Calculated properties

crystal, symmetry, case, theory, remark, result
TiTe2, P63mc, "sheet, 1 layer", r2SCAN+D3(BJ), -, electronic density of states near the Fermi level (within about 0.2 eV) 0.420 states/eV per atom
GaZn3Ca (100) surface, I4mm, 8.3 Å slab, r²SCAN, -, electronic density of states near the Fermi level (within about 0.2 eV) 0.373 states/eV per atom
BiSn2Cu3 (10-10) surface, P6_3/mmc, 3.6 Å slab, r2SCAN+SOC, -, electronic density of states near the Fermi level (within about 0.2 eV) 0.480 states/eV per atom
Ta3Ge2 (100) surface, P4/mbm, 6.8 Å slab, HSE03, -, electronic density of states near the Fermi level (within about 0.2 eV) 0.757 states/eV per atom
AgMgSr (100) surface, P4/nmm, 11.3 Å slab, r2SCAN+SOC, -, electronic density of states near the Fermi level (within about 0.2 eV) 0.591 states/eV per atom
Ga4Y (100) surface, Imma, 4.4 Å slab, HSE06, -, electronic density of states near the Fermi level (within about 0.2 eV) 0.286 states/eV per atom
MoW2ZrN2 (110) surface, P4mm, 8.5 Å slab, HSE06, -, electronic density of states near the Fermi level (within about 0.2 eV) 0.462 states/eV per atom
La2Mg, P4/mmm, -, r²SCAN, -, electronic density of states near the Fermi level (within about 0.2 eV) 1.199 states/eV per atom
Zr3As2, -, "thin film exposing the (001) face, roughly 10 Å in thickness, outermost Zr sites occupied by Ti", HSEsol, -, electronic density of states near the Fermi level (within about 0.2 eV) 0.421 states/eV per atom; spin polarisation in the vicinity of the Fermi level -7.06 %; maximum local spin moment 0.928 Bohr magnetons
Ni2NpGe2 (100) surface, I4/mmm, 4.0 Å slab, r²SCAN, not the ground state, electronic density of states near the Fermi level (within about 0.2 eV) 0.702 states/eV per atom; spin polarisation in the vicinity of the Fermi level 6.74 %; maximum local spin moment 3.944 Bohr magnetons
Pd2Ti3 (110) surface, P4/mmm, 6.0 Å slab, PBEsol, -, electronic density of states near the Fermi level (within about 0.2 eV) 1.367 states/eV per atom; spin polarisation in the vicinity of the Fermi level 3.63 %; maximum local spin moment 0.596 Bohr magnetons
Ti3Hf3Ge2Si, P-62m, -, HSE06, -, electronic density of states near the Fermi level (within about 0.2 eV) 0.368 states/eV per atom